We ran HSE06 hybrid DFT on a near-interface N–H complex (N on the Si site) in Si<sub>4</sub>O<sub>5</sub>N<sub>2</sub>/Si(001) (located in Si, interface 1 at a distance of 2.1 Å) (remark: one site in one model; one charge is only metastable; the passivant doesn't stay bonded at the defect; the defect moves or rebonds away from this site; includes a wider rearrangement of the stack; its rebonding leaves an atom further out short of a bond; its depth differs with its charge; this method missed its lab check) and found that its (0/-1) charge transition level above the Si VBM is 2.50 eV.